First-principles data

DD-PBE0 on r2SCAN geometries predicts that K interstitial in carbon-doped oxide (SiCOH) with CH3:Si = 2:3 (+1 charge state, Fermi level at the middle of the gap, averaged over supercells using the most stable site in each) (remark: not checked against measurements; the glass is a bond-switching model) has a dissolution energy with respect to a free K atom of -3.25 eV.

RPBE on r2SCAN geometries gives ruthenium incorporated on the titanium sublattice (RuTi) in Ti2AlC in No. 194 (remark: not checked against measurements) a dissolution energy of Ru with elemental bulk Ru and Ti as reference states of 1.13 eV.

HSE06 on r2SCAN geometries predicts that Sc_i in amorphous Al2O3 (+1 charge state, Fermi level at the middle of the gap, averaged over supercells using the most stable site in each) (remark: not checked against measurements; a learned potential made the glass; the glass settled further in some cells; charge or spin leaves the guest in some cells) has a dissolution energy with respect to a free Sc atom of -5.15 eV.

rev-vdW-DF2 on r2SCAN+rVV10 geometries predicts that one N2 molecule in SiOCN glass (H atomic fraction 11%, model stoichiometry Si40O40N18C10H14) (at the minimum-energy site of one simulation cell, centre 2.78 Å from the closest atom of the guest-free glass, closest contact N···H = 2.70 Å) (remark: not checked against measurements; the glass is a bond-switching model; for the intact gas, which may also react with the glass) has an E_sol (vs. free gas, < 0 if bound) of -0.25 eV.

r2SCAN+rVV10 on r2SCAN geometries predicts that Ru_i in amorphous Ta2O5 (+4 charge state, Fermi level at the middle of the gap, averaged over supercells using the most stable site in each) (remark: not checked against measurements; a learned potential made the glass) has an incorporation energy with respect to bulk Ru of 1.33 eV and a dissolution energy with respect to a free Ru atom of -5.34 eV.

r2SCAN+rVV10 predicts that one N2 molecule in a-Si:H with 10 at.% H (H12Si108 model) (at the minimum-energy site of one simulation cell, centre 2.48 Å from the closest atom of the guest-free glass, closest contact N···H = 2.52 Å) (remark: not checked against measurements; a learned potential made the glass; for the intact gas, which may also react with the glass) has an E_sol (vs. free gas, < 0 if bound) of -0.15 eV and a zero-point energy correction to the solution energy of 0.03 eV.

optB86b-vdW on r2SCAN geometries predicts that nitrogen-site silver in cubic zirconium(III) nitride in Fm-3m, cubic (remark: not checked against measurements) has a solution energy of Ag relative to bulk Ag and N2 of 8.08 eV.

r2SCAN predicts that W on Mo's site in Mo in Im-3m (remark: not checked against measurements) has an E_sol(W) vs. bulk W of 0.00 eV.

optB86b-vdW on r2SCAN geometries gives a substitutional titanium atom (TiIr) in Ir in No. 225 (remark: not checked against measurements) an E_sol(Ti) vs. bulk Ti of -2.84 eV.

rev-vdW-DF2 on r2SCAN+rVV10 geometries gives one H2 molecule in B/P co-doped amorphous silica (3 B and 2 P per 14 Si, Si28B6P4O75 supercell) (at the minimum-energy site of one simulation cell, centre 2.75 Å from the closest atom of the guest-free glass, closest contact H···O = 2.51 Å) (remark: not checked against measurements; the glass is a bond-switching model) an E_sol (vs. free gas, < 0 if bound) of -0.14 eV.

r2SCAN gives an extra La atom in amorphous SiOₓ with x = 1.5 (charge +3, Fermi level at mid-gap, mean over cells' lowest sites) (remark: not checked against measurements; the glass is a bond-switching model; the glass settled further in some cells) an incorporation energy with respect to bulk La of 2.00 eV and a dissolution energy with respect to a free La atom of -1.93 eV.

r2SCAN on r2SCAN+rVV10 geometries predicts that one Xe atom in porous OSG (SiCOH) with CH3/Si = 2/3 (Si27C18O45H54 cell) (at the minimum-energy site of one simulation cell, centre 3.34 Å from the closest atom of the guest-free glass, closest contact Xe···H = 3.38 Å) (remark: not checked against measurements; the glass is a bond-switching model) has an E_sol (vs. free gas, < 0 if bound) of -0.10 eV.